Relaxed structures from a DFT study of a Ga vacancy near the interface of HfO2 on GaAs(110)

They can include metastable forms and reference structures, such as a clean host or a free molecule. Learned potentials proposed many of the starting structures, and made any amorphous part.

A periodic cell (As48Ga47H4Hf39O78, charge -1), relaxed in HSE06:
216
Lattice="11.3358 0 0 0 12.0234 0 -0.0142 0.5917 27.5038" pbc="T T T"
Ga 8.24 2.226 0.149
As 7.272 11.998 0.167
As 1.258 0.081 0.32
As 6.912 4.329 0.293
Ga 2.824 2.03 0.431
As 1.332 4.03 0.445
Ga 2.646 10.093 0.572
Ga 8.579 6.061 0.724
As 7.415 8.251 0.694
Ga 8.941 10.188 0.676
Ga 2.593 6.06 0.772
As 1.252 8.081 0.789
Ga 5.872 0.164 2.226
As 9.835 2.143 2.207
Ga 0.039 0.176 2.436
As 4.313 2.12 2.408
Ga 5.645 4.183 2.401
Ga 11.202 4.155 2.425
As 4.304 10.26 2.367
As 4.305 6.25 2.463
As 10.135 6.343 2.514
Ga 5.715 8.273 2.493
As 10.329 10.004 2.773
As 1.156 8.454 4.218
As 7.14 0.149 4.341
Ga 8.507 2.179 4.284
Ga 8.56 6.157 4.349
Ga 2.692 6.329 4.322
As 1.456 0.325 4.442
Ga 2.93 2.26 4.428
As 1.423 4.223 4.351
As 7.078 4.19 4.39
Ga 2.801 10.293 4.362
As 7.138 8.194 4.475
Ga 8.596 10.179 4.5
Ga 5.694 0.192 6.33
As 9.915 2.247 6.322
Ga 0.008 0.25 6.44
Ga 0.018 4.251 6.361
Ga 5.637 4.258 6.371
As 9.922 6.247 6.407
As 4.168 6.288 6.365
Ga 5.66 8.244 6.418
Ga -0.001 8.279 6.395
As 4.223 10.241 6.385
As 4.288 2.22 6.45
As 9.921 10.27 6.547
Ga 8.473 2.248 8.311
As 7.079 0.216 8.36
Ga 2.847 2.212 8.447
As 1.451 4.232 8.352
As 7.045 4.263 8.4
Ga 2.847 6.247 8.437
Ga 8.505 6.247 8.405
As 1.422 8.235 8.424
As 7.064 8.25 8.443
Ga 2.823 10.254 8.413
As 1.402 0.232 8.477
Ga 8.503 10.244 8.522
As 9.943 2.253 10.299
Ga 0.05 4.24 10.336
Ga 5.65 12.236 10.339
Ga 5.616 4.23 10.414
As 9.914 6.216 10.417
Ga 5.632 8.276 10.431
Ga 0.002 0.233 10.522
As 4.225 2.205 10.476
As 4.237 6.256 10.479
Ga 0.038 8.188 10.468
As 9.976 10.204 10.512
As 4.178 10.258 10.451
Ga 8.48 2.314 12.229
As 7.267 12.215 12.201
As 1.504 4.206 12.31
Ga 8.379 6.25 12.336
As 7.012 4.233 12.422
As 7.007 8.262 12.44
As 1.431 8.149 12.532
Ga 8.562 10.149 12.506
Ga 2.715 10.246 12.476
Ga 2.897 2.17 12.577
Ga 2.953 6.181 12.61
As 1.342 12.274 12.63
Ga 5.671 12.13 13.938
Ga 11.314 4.519 14.139
As 10 2.363 14.182
As 9.656 6.263 14.394
Ga 11.173 8.212 14.413
As 4.143 10.261 14.392
Ga 5.681 4.186 14.524
Ga 5.623 8.265 14.493
As 4.332 2.087 14.564
Ga 11.111 12.254 14.629
As 4.264 6.207 14.724
As 9.788 10.21 14.687
H 8.95 2.444 15.268
O 1.131 5.056 15.438
O 6.46 11.694 15.61
H 6.582 8.476 15.712
O 7.008 4.14 15.96
O 0.397 8.025 16.313
O 0.076 0.741 16.513
Hf 4.368 11.934 16.626
Hf 8.322 5.623 16.736
Hf 1.57 6.258 16.826
O 8.657 7.891 17.218
O 9.061 3.823 17.3
Hf 10.236 9.063 17.349
O 6.527 6.303 17.44
Hf 7.235 11.624 17.394
O 3.072 1.199 17.467
O 5.852 1.202 17.48
O 2.733 10.762 17.495
Hf 6.92 2.873 17.626
O 3.24 7.489 17.647
O 8.517 1.324 17.671
Hf 10.38 2.332 17.66
O 2.897 4.92 17.7
O 5.364 10.52 17.773
O 8.981 10.665 17.818
O 5.091 3.789 17.869
Hf 4.64 5.942 18.035
O 0.25 5.558 18.065
Hf 1.291 12.202 18.065
O 1.073 2.459 18.216
Hf 3.204 3.024 18.391
Hf 3.703 9.301 18.495
O 8.72 5.949 18.739
O 0.057 10.415 18.692
Hf 7.422 7.561 18.941
O 10.803 0.925 19.13
O 10.619 7.941 19.074
O 5.283 7.752 19.242
O 7.262 11.779 19.493
Hf 9.332 11.675 19.629
O 7.163 3.211 19.664
O 10.414 3.45 19.679
Hf 10.549 5.931 19.655
O 2.158 9.077 19.883
O 7.694 9.273 19.87
O 1.936 0.678 19.986
O 4.34 2.143 20.041
O 4.926 5.231 19.992
O 2.246 3.75 20.051
O 4.225 10.342 20.227
Hf 0.72 2.403 20.448
Hf 0.169 9.143 20.399
Hf 6.292 10.463 20.668
O 7.255 6.816 20.839
Hf 8.778 3.38 20.948
O 8.946 1.234 20.99
Hf 5.531 3.445 20.977
O 0.672 6.372 21.048
O 10.138 10.583 21.112
Hf 3.498 0.581 21.245
O 9.403 5.273 21.232
Hf 5.268 6.792 21.282
O 3.298 7.053 21.465
Hf 2.262 5.153 21.578
O 5.431 12.093 21.611
O 10.062 8.035 21.714
Hf 3.133 9.151 21.773
O 5.3 8.812 21.895
O 0.164 1.27 22.092
O 0.902 3.672 22.12
O 7.222 4.32 22.123
O 4.11 4.259 22.242
O 1.151 8.894 22.244
O 7.547 10.839 22.34
O 3.051 11.055 22.549
O 2.9 1.854 22.585
Hf 8.179 6.248 22.601
O 5.936 2.302 22.71
Hf 9.208 9.549 22.788
Hf 9.677 0.876 22.895
O 9.318 2.97 22.867
Hf 0.206 7.239 23.103
O 5.879 6.491 23.196
O 1.775 5.871 23.389
O 7.742 8.252 23.35
Hf 6.266 12.256 23.406
O 9.991 6.034 23.628
Hf 0.962 2.385 23.76
O 10.024 11.125 23.833
Hf 5.787 8.629 23.948
Hf 4.232 3.012 23.967
Hf 7.604 3.165 24.032
O 3.554 8.871 23.975
O 7.912 1.121 24.06
O 10.272 8.577 24.224
O 5.575 10.591 24.312
O 4.599 0.92 24.479
O 7.812 5.296 24.49
O 10.733 1.416 24.621
Hf 3.423 11.328 24.557
O 1.737 12.414 24.672
O 2.437 3.191 24.841
O 4.023 5.005 24.775
O 0.193 4.197 24.898
O 5.925 3.499 25.028
Hf 5.821 5.657 25.223
O 0.906 7.249 25.186
Hf 2.05 5.228 25.301
O 0.986 9.854 25.313
Hf 9.828 5.057 25.387
Hf -0.002 11.628 25.421
O 5.723 7.593 25.588
O 8.812 3.349 25.806
Hf 2.546 8.527 25.777
Hf 10.777 8.511 26.15
O 3.462 10.32 26.317
O 3.149 6.718 26.394
O 9.765 6.726 26.575
O 10.084 10.384 26.654
H 3.89 2.582 26.795
H 6.594 8.998 26.946

A periodic cell (As48Ga47H4Hf39O78, charge -1, net moment 2 μB), relaxed in HSE06:
216
Lattice="11.3358 0 0 0 12.0234 0 -0.0142 0.5917 27.5038" pbc="T T T"
As 7.064 0.108 -0.001
Ga 8.215 2.267 0.127
As 1.275 0.119 0.292
As 6.942 4.389 0.296
Ga 2.826 2.078 0.427
As 1.31 4.064 0.452
Ga 8.704 10.354 0.491
Ga 2.635 10.12 0.58
Ga 8.6 6.139 0.747
As 7.367 8.285 0.654
Ga 2.556 6.099 0.822
As 1.205 8.135 0.857
Ga 5.846 0.178 2.177
As 9.823 2.182 2.185
As 4.325 10.237 2.346
Ga 0.032 0.225 2.374
As 4.303 2.116 2.402
Ga 5.663 4.168 2.39
Ga 11.219 4.183 2.447
As 4.324 6.204 2.471
Ga 5.715 8.234 2.488
As 10.03 10.219 2.514
As 10.15 6.379 2.566
As 7.113 0.133 4.308
Ga 8.514 2.143 4.276
Ga 2.867 10.225 4.344
As 1.444 0.206 4.403
Ga 2.916 2.162 4.422
As 1.454 4.143 4.369
As 7.092 4.143 4.39
Ga 8.554 6.119 4.369
Ga 2.853 6.17 4.436
As 1.464 8.193 4.422
Ga 8.543 10.154 4.448
As 7.131 8.15 4.473
Ga 5.705 0.146 6.326
As 9.935 2.172 6.314
Ga 0.025 0.175 6.42
As 4.29 2.152 6.445
Ga 0.042 4.171 6.367
Ga 5.695 4.161 6.406
As 9.927 6.156 6.419
Ga 0.007 8.162 6.414
Ga 5.688 8.187 6.437
As 4.252 10.182 6.396
As 4.277 6.175 6.453
As 9.954 10.182 6.458
Ga 8.519 2.172 8.323
As 7.117 12.169 8.341
Ga 2.861 2.15 8.445
As 1.468 4.173 8.363
As 7.093 4.173 8.428
Ga 8.523 6.177 8.424
As 1.444 8.169 8.437
As 7.1 8.191 8.448
Ga 2.837 10.196 8.413
Ga 2.873 6.181 8.465
Ga 8.552 10.175 8.471
As 1.414 12.194 8.466
As 9.977 2.197 10.314
Ga 0.073 4.191 10.349
Ga 5.68 12.179 10.322
Ga 5.636 4.172 10.422
As 9.936 6.165 10.43
Ga 5.657 8.23 10.431
As 4.199 10.208 10.448
As 4.245 2.146 10.47
As 4.265 6.205 10.5
Ga 0.062 8.136 10.482
As 10.002 10.153 10.488
Ga 0.03 12.202 10.523
Ga 8.499 2.277 12.234
As 7.286 12.177 12.192
As 1.528 4.17 12.322
Ga 8.395 6.212 12.343
As 7.03 4.193 12.43
As 7.029 8.228 12.441
As 1.453 8.114 12.544
Ga 8.583 10.116 12.484
Ga 2.743 10.208 12.482
Ga 2.914 2.127 12.571
Ga 2.977 6.147 12.629
As 1.364 12.231 12.633
Ga 5.69 12.098 13.931
Ga 0 4.504 14.148
As 10.018 2.347 14.189
As 9.672 6.244 14.402
Ga 11.183 8.2 14.415
As 4.162 10.235 14.403
Ga 5.697 4.166 14.528
Ga 5.647 8.244 14.496
As 4.355 2.058 14.551
Ga 11.125 12.24 14.63
As 4.29 6.186 14.739
As 9.799 10.197 14.675
H 8.972 2.415 15.282
O 1.151 5.063 15.441
O 6.477 11.695 15.608
H 6.611 8.459 15.711
O 7.015 4.139 15.968
O 0.399 8.032 16.317
O 0.08 0.745 16.517
Hf 4.365 11.952 16.621
Hf 8.325 5.631 16.742
Hf 1.568 6.27 16.832
O 8.659 7.9 17.22
O 9.061 3.833 17.308
Hf 10.234 9.076 17.345
O 6.528 6.312 17.442
Hf 7.226 11.626 17.397
O 3.076 1.219 17.468
O 5.852 1.21 17.475
O 2.733 10.781 17.492
Hf 6.917 2.883 17.634
O 3.235 7.506 17.641
O 8.522 1.33 17.695
Hf 10.383 2.345 17.658
O 2.892 4.938 17.715
O 5.362 10.532 17.769
O 8.977 10.675 17.815
O 5.087 3.8 17.865
Hf 4.637 5.959 18.029
O 0.241 5.575 18.064
Hf 1.295 12.219 18.069
O 1.074 2.484 18.214
Hf 3.202 3.043 18.4
Hf 3.7 9.317 18.493
O 8.716 5.962 18.746
O 0.057 10.436 18.687
Hf 7.416 7.575 18.941
O 10.811 0.951 19.135
O 10.614 7.962 19.076
O 5.274 7.764 19.238
O 7.255 11.798 19.497
Hf 9.327 11.71 19.615
O 7.152 3.235 19.669
O 10.413 3.48 19.681
Hf 10.547 5.952 19.659
O 2.15 9.1 19.881
O 7.672 9.289 19.868
O 1.938 0.708 19.988
O 4.339 2.171 20.048
O 4.922 5.25 19.992
O 2.243 3.777 20.062
O 4.221 10.358 20.225
Hf 0.717 2.433 20.449
Hf 0.158 9.169 20.397
Hf 6.284 10.489 20.672
O 7.245 6.84 20.842
Hf 8.772 3.413 20.942
O 8.94 1.266 20.979
Hf 5.525 3.474 20.987
O 0.665 6.404 21.054
O 10.12 10.609 21.097
O 9.399 5.305 21.237
Hf 3.49 0.618 21.257
Hf 5.256 6.81 21.283
O 3.288 7.081 21.467
Hf 2.25 5.184 21.589
O 5.42 12.12 21.616
O 10.05 8.064 21.718
Hf 3.12 9.179 21.77
O 5.284 8.834 21.9
O 0.161 1.303 22.09
O 0.885 3.709 22.124
O 7.216 4.349 22.125
O 1.138 8.93 22.245
O 4.106 4.3 22.255
O 7.533 10.866 22.346
O 3.044 11.084 22.549
O 2.888 1.898 22.587
Hf 8.172 6.28 22.603
O 5.921 2.332 22.717
Hf 9.196 9.583 22.783
Hf 9.668 0.91 22.879
O 9.311 3.001 22.858
Hf 0.195 7.277 23.114
O 5.873 6.518 23.198
O 1.767 5.912 23.402
O 7.73 8.284 23.357
Hf 6.253 12.29 23.413
O 9.983 6.072 23.635
Hf 0.948 2.426 23.76
O 10.029 11.162 23.807
Hf 5.775 8.66 23.942
O 7.908 1.152 24.048
Hf 4.221 3.05 23.979
Hf 7.604 3.197 24.032
O 3.523 8.902 23.986
O 10.256 8.617 24.226
O 5.554 10.62 24.311
O 4.579 0.954 24.476
O 7.808 5.334 24.492
O 10.717 1.458 24.616
Hf 3.411 11.359 24.559
O 1.72 12.44 24.658
O 2.421 3.233 24.841
O 4.009 5.047 24.807
O 0.18 4.243 24.909
O 5.921 3.54 25.024
Hf 5.818 5.687 25.226
O 0.885 7.297 25.199
Hf 2.032 5.271 25.319
Hf 9.817 5.105 25.401
O 0.955 9.89 25.358
Hf 11.309 11.677 25.414
O 5.676 7.623 25.579
O 8.814 3.383 25.79
Hf 2.528 8.563 25.782
Hf 10.739 8.584 26.157
O 3.442 10.351 26.322
O 3.106 6.768 26.439
O 9.758 6.783 26.587
O 10.002 10.454 26.594
H 3.887 2.664 26.784
H 6.458 8.833 26.96

A periodic cell (As48Ga47H4Hf39O78, charge -2, net moment 1 μB), relaxed in HSE06:
216
Lattice="11.3358 0 0 0 12.0234 0 -0.0142 0.5917 27.5038" pbc="T T T"
As 7.112 0.067 0.051
Ga 8.209 2.254 0.161
As 1.256 0.104 0.31
As 6.899 4.364 0.293
Ga 2.813 2.061 0.432
As 1.308 4.058 0.444
Ga 2.634 10.111 0.592
Ga 8.776 10.317 0.578
Ga 8.556 6.111 0.735
As 7.366 8.288 0.661
Ga 2.575 6.084 0.805
As 1.224 8.105 0.782
Ga 5.832 0.17 2.202
As 9.825 2.186 2.198
Ga 0.004 0.202 2.409
As 4.293 2.125 2.41
Ga 5.632 4.191 2.409
Ga 11.197 4.199 2.444
As 4.291 10.246 2.388
As 4.294 6.234 2.497
As 10.127 6.389 2.513
Ga 5.703 8.256 2.491
As 10.129 10.13 2.592
As 1.247 8.286 4.24
As 7.111 0.153 4.327
Ga 8.5 2.17 4.28
As 1.45 0.233 4.418
Ga 2.894 2.203 4.426
As 1.447 4.202 4.36
As 7.089 4.183 4.391
Ga 8.566 6.161 4.358
Ga 2.738 6.325 4.428
Ga 2.795 10.171 4.401
As 7.131 8.187 4.475
Ga 8.565 10.189 4.454
Ga 5.695 0.175 6.333
As 9.928 2.209 6.317
Ga 0.013 0.204 6.416
As 4.286 2.192 6.443
Ga 0.027 4.216 6.352
Ga 5.669 4.215 6.392
As 4.238 6.226 6.421
As 9.945 6.221 6.413
Ga 0.089 8.217 6.378
Ga 5.677 8.218 6.435
As 4.25 10.219 6.402
As 9.959 10.204 6.482
As 7.114 0.179 8.348
Ga 8.507 2.209 8.317
Ga 2.854 2.183 8.439
As 1.464 4.207 8.354
As 7.082 4.215 8.416
Ga 8.529 6.211 8.405
As 7.098 8.22 8.448
Ga 2.843 10.22 8.417
As 1.415 0.197 8.466
Ga 2.874 6.219 8.457
As 1.442 8.201 8.455
Ga 8.55 10.205 8.472
As 9.974 2.223 10.31
Ga 0.073 4.217 10.339
Ga 5.68 12.206 10.325
Ga 5.639 4.199 10.415
As 9.935 6.191 10.426
Ga 5.658 8.252 10.43
As 4.245 2.173 10.468
As 4.264 6.227 10.501
Ga 0.067 8.16 10.485
As 4.202 10.234 10.456
As 10.001 10.176 10.496
Ga 0.029 12.226 10.515
Ga 8.504 2.293 12.233
As 7.287 12.196 12.199
As 1.528 4.187 12.319
Ga 8.398 6.229 12.338
As 7.033 4.209 12.429
As 7.03 8.244 12.445
Ga 8.584 10.132 12.487
Ga 2.744 10.225 12.481
Ga 2.918 2.145 12.568
Ga 2.98 6.162 12.628
As 1.454 8.129 12.554
As 1.365 12.249 12.631
Ga 5.691 12.112 13.935
Ga 0.001 4.513 14.145
As 10.023 2.354 14.193
As 9.673 6.252 14.403
Ga 11.188 8.206 14.419
As 4.162 10.247 14.404
Ga 5.701 4.171 14.524
Ga 5.651 8.256 14.498
As 4.351 2.069 14.558
Ga 11.131 12.244 14.627
As 4.295 6.193 14.743
As 9.803 10.203 14.682
H 8.975 2.422 15.284
O 1.152 5.065 15.441
O 6.48 11.699 15.61
H 6.606 8.473 15.72
O 7.019 4.137 15.966
O 0.4 8.03 16.325
O 0.08 0.741 16.518
Hf 4.366 11.947 16.622
Hf 8.328 5.627 16.74
Hf 1.566 6.267 16.836
O 8.658 7.899 17.221
O 9.064 3.829 17.308
Hf 10.234 9.074 17.347
O 6.53 6.306 17.438
Hf 7.228 11.624 17.4
O 3.072 1.212 17.468
O 5.851 1.207 17.48
O 2.734 10.774 17.494
Hf 6.918 2.879 17.632
O 3.232 7.5 17.643
O 8.518 1.328 17.689
Hf 10.382 2.338 17.66
O 2.89 4.932 17.717
O 5.363 10.529 17.768
O 8.978 10.674 17.821
O 5.086 3.795 17.858
Hf 4.638 5.953 18.024
O 0.237 5.564 18.063
Hf 1.292 12.21 18.069
O 1.072 2.475 18.215
Hf 3.202 3.035 18.399
Hf 3.7 9.31 18.496
O 8.715 5.958 18.743
O 0.061 10.426 18.686
Hf 7.415 7.569 18.94
O 10.806 0.939 19.134
O 10.615 7.953 19.074
O 5.276 7.759 19.23
O 7.253 11.791 19.499
Hf 9.324 11.699 19.627
O 7.155 3.227 19.667
O 10.411 3.467 19.683
Hf 10.544 5.944 19.66
O 2.153 9.091 19.88
O 7.677 9.283 19.865
O 1.936 0.696 19.987
O 4.34 2.16 20.041
O 4.928 5.242 19.984
O 2.243 3.763 20.06
O 4.224 10.349 20.224
Hf 0.162 9.156 20.399
Hf 0.716 2.421 20.452
Hf 6.286 10.476 20.676
O 7.246 6.83 20.838
Hf 8.771 3.402 20.949
O 8.938 1.254 20.984
Hf 5.526 3.462 20.986
O 0.666 6.391 21.045
O 10.127 10.597 21.101
O 9.395 5.294 21.234
Hf 3.491 0.606 21.254
Hf 5.257 6.798 21.282
O 3.289 7.068 21.459
Hf 2.249 5.172 21.585
O 5.419 12.105 21.617
O 10.054 8.053 21.712
Hf 3.125 9.168 21.776
O 5.291 8.822 21.891
O 0.155 1.291 22.091
O 0.883 3.696 22.119
O 7.215 4.337 22.125
O 4.106 4.289 22.244
O 1.142 8.911 22.24
O 7.537 10.858 22.343
O 3.035 11.075 22.542
O 2.885 1.889 22.576
Hf 8.166 6.269 22.607
O 5.917 2.319 22.709
Hf 9.2 9.568 22.788
Hf 9.666 0.895 22.89
O 9.309 2.989 22.863
Hf 0.195 7.262 23.115
O 5.871 6.506 23.192
O 1.766 5.893 23.393
O 7.729 8.272 23.35
Hf 6.248 12.278 23.416
O 9.978 6.056 23.63
Hf 0.943 2.413 23.764
O 10.018 11.148 23.816
Hf 5.767 8.646 23.945
Hf 4.22 3.034 23.972
Hf 7.608 3.186 24.047
O 3.535 8.895 23.97
O 7.902 1.141 24.051
O 10.264 8.601 24.219
O 5.558 10.608 24.309
O 4.573 0.937 24.469
O 7.801 5.324 24.494
O 10.714 1.442 24.617
Hf 3.398 11.34 24.56
O 1.722 12.442 24.657
O 2.421 3.219 24.835
O 4.012 5.025 24.788
O 0.178 4.225 24.899
O 5.917 3.518 25.021
Hf 5.811 5.67 25.237
O 0.888 7.276 25.183
Hf 2.036 5.255 25.315
O 0.966 9.888 25.311
Hf 9.818 5.092 25.401
Hf 11.317 11.657 25.424
O 5.693 7.608 25.579
O 8.807 3.377 25.797
Hf 2.519 8.547 25.794
Hf 10.747 8.561 26.162
O 3.446 10.338 26.317
O 3.129 6.743 26.407
O 9.746 6.771 26.572
O 10.029 10.431 26.611
H 3.873 2.636 26.786
H 6.465 8.93 26.962

A periodic cell (As48Ga47H4Hf39O78, charge -3), relaxed in HSE06:
216
Lattice="11.3358 0 0 0 12.0234 0 -0.0142 0.5917 27.5038" pbc="T T T"
As 7.051 0.107 0.004
Ga 8.194 2.265 0.195
As 1.234 0.103 0.323
As 6.902 4.385 0.298
Ga 2.791 2.059 0.433
As 1.294 4.067 0.439
Ga 2.627 10.119 0.603
Ga 8.729 10.419 0.637
Ga 8.54 6.155 0.745
As 7.353 8.335 0.654
Ga 2.582 6.082 0.816
As 1.236 8.097 0.778
Ga 5.813 0.18 2.191
As 9.826 2.193 2.196
Ga 11.233 0.137 2.399
As 4.276 2.126 2.407
Ga 5.626 4.191 2.414
Ga 11.177 4.216 2.449
As 4.286 10.24 2.395
As 4.296 6.223 2.516
As 10.131 6.412 2.514
Ga 5.702 8.247 2.49
As 10.162 9.999 2.518
As 1.283 8.201 4.233
As 7.095 0.155 4.321
Ga 8.488 2.168 4.271
Ga 8.59 10.229 4.344
As 1.424 0.194 4.387
Ga 2.863 2.17 4.418
As 1.453 4.188 4.358
As 7.097 4.187 4.392
Ga 8.56 6.179 4.353
Ga 2.775 10.126 4.402
Ga 2.774 6.308 4.486
As 7.14 8.211 4.468
Ga 5.688 0.166 6.323
As 9.932 2.19 6.31
Ga 0.025 4.201 6.34
Ga 0.015 0.18 6.397
As 4.279 2.177 6.435
Ga 5.687 4.19 6.399
As 9.949 6.212 6.408
Ga 0.108 8.202 6.352
Ga 5.691 8.213 6.425
As 4.252 10.207 6.398
As 9.958 10.184 6.429
As 4.282 6.197 6.453
Ga 8.524 2.189 8.314
As 7.125 12.186 8.336
Ga 2.855 2.172 8.43
As 1.467 4.199 8.35
As 7.102 4.191 8.424
Ga 8.538 6.197 8.398
As 7.111 8.21 8.444
Ga 2.849 10.207 8.41
Ga 8.572 10.19 8.434
As 1.419 0.184 8.458
Ga 2.882 6.21 8.459
As 1.446 8.189 8.453
As 9.989 2.209 10.314
Ga 0.082 4.208 10.336
Ga 5.693 12.193 10.313
Ga 5.649 4.186 10.413
As 9.944 6.181 10.426
Ga 5.671 8.242 10.422
As 4.253 2.16 10.462
As 4.275 6.216 10.507
Ga 0.081 8.149 10.482
As 4.212 10.223 10.453
As 10.011 10.164 10.482
Ga 0.042 12.212 10.509
Ga 8.516 2.282 12.232
As 7.296 12.186 12.197
As 1.54 4.179 12.32
Ga 8.409 6.219 12.337
As 7.044 4.198 12.431
As 7.041 8.236 12.443
Ga 8.598 10.124 12.474
Ga 2.76 10.215 12.479
Ga 2.929 2.134 12.561
Ga 2.994 6.155 12.632
As 1.465 8.12 12.559
As 1.377 12.237 12.632
Ga 5.703 12.102 13.936
Ga 0.014 4.507 14.146
As 10.036 2.346 14.195
As 9.682 6.244 14.407
Ga 11.197 8.2 14.422
As 4.173 10.239 14.408
Ga 5.713 4.162 14.524
Ga 5.666 8.249 14.498
As 4.362 2.059 14.556
Ga 11.145 12.236 14.628
As 9.812 10.197 14.681
As 4.311 6.185 14.75
H 8.995 2.41 15.292
O 1.163 5.063 15.445
O 6.493 11.697 15.612
H 6.62 8.468 15.721
O 7.029 4.129 15.97
O 0.404 8.026 16.331
O 0.085 0.735 16.524
Hf 4.369 11.944 16.623
Hf 8.334 5.623 16.745
Hf 1.567 6.263 16.844
O 8.661 7.896 17.224
O 9.071 3.826 17.312
O 6.535 6.3 17.437
Hf 10.238 9.073 17.351
Hf 7.229 11.619 17.406
O 3.075 1.21 17.469
O 5.854 1.203 17.482
O 2.739 10.772 17.496
Hf 6.92 2.875 17.637
O 3.232 7.497 17.644
O 8.52 1.326 17.696
Hf 10.386 2.334 17.667
O 2.891 4.93 17.725
O 5.366 10.526 17.765
O 8.982 10.673 17.825
O 5.086 3.79 17.853
Hf 4.641 5.95 18.022
O 0.233 5.559 18.064
Hf 1.295 12.203 18.075
O 1.075 2.473 18.218
Hf 3.205 3.032 18.405
Hf 3.704 9.305 18.501
O 8.716 5.954 18.747
O 0.07 10.419 18.684
Hf 7.414 7.565 18.944
O 10.809 0.934 19.139
O 10.615 7.95 19.077
O 5.277 7.756 19.224
O 7.252 11.789 19.504
Hf 9.322 11.701 19.634
O 7.157 3.226 19.669
O 10.413 3.464 19.688
Hf 10.546 5.941 19.666
O 2.156 9.089 19.88
O 7.677 9.282 19.861
O 1.941 0.695 19.989
O 4.345 2.161 20.039
O 4.94 5.241 19.979
O 2.246 3.762 20.064
O 4.231 10.342 20.225
Hf 0.165 9.15 20.404
Hf 0.719 2.42 20.46
Hf 6.29 10.471 20.687
O 7.246 6.831 20.841
O 8.937 1.254 20.986
Hf 8.771 3.404 20.958
Hf 5.53 3.461 20.994
O 0.67 6.395 21.041
O 10.13 10.594 21.098
O 9.396 5.297 21.239
Hf 3.493 0.611 21.261
Hf 5.258 6.788 21.291
O 3.292 7.067 21.455
Hf 2.245 5.175 21.591
O 5.418 12.1 21.622
O 10.058 8.056 21.718
Hf 3.13 9.167 21.783
O 5.295 8.816 21.89
O 0.153 1.293 22.093
O 0.875 3.701 22.119
O 7.216 4.338 22.13
O 4.111 4.302 22.24
O 1.146 8.908 22.241
O 7.54 10.86 22.346
O 3.029 11.078 22.538
O 2.88 1.902 22.566
Hf 8.164 6.272 22.617
O 5.905 2.317 22.703
Hf 9.204 9.568 22.796
Hf 9.664 0.894 22.896
O 9.311 2.99 22.865
Hf 0.195 7.268 23.132
O 5.874 6.506 23.195
O 1.766 5.895 23.396
O 7.729 8.274 23.353
Hf 6.242 12.283 23.424
O 9.977 6.06 23.637
Hf 0.935 2.419 23.771
O 10.019 11.152 23.812
Hf 5.761 8.646 23.95
Hf 4.22 3.039 23.973
O 3.537 8.895 23.965
O 7.901 1.144 24.05
Hf 7.627 3.191 24.075
O 10.271 8.607 24.224
O 5.555 10.609 24.306
O 4.56 0.938 24.461
O 7.801 5.335 24.505
O 10.707 1.447 24.62
Hf 3.383 11.34 24.564
O 1.72 12.456 24.648
O 2.418 3.226 24.826
O 4.016 5.022 24.79
O 0.175 4.232 24.9
O 5.92 3.517 25.017
O 0.891 7.281 25.186
Hf 2.038 5.261 25.325
Hf 5.812 5.669 25.257
O 0.973 9.901 25.308
Hf 9.822 5.111 25.421
Hf 11.315 11.664 25.442
O 5.692 7.608 25.579
O 8.814 3.391 25.798
Hf 2.515 8.545 25.814
Hf 10.741 8.594 26.182
O 3.447 10.341 26.317
O 3.14 6.739 26.403
O 9.74 6.799 26.573
O 10.029 10.453 26.601
H 3.852 2.64 26.782
H 6.418 8.945 26.979
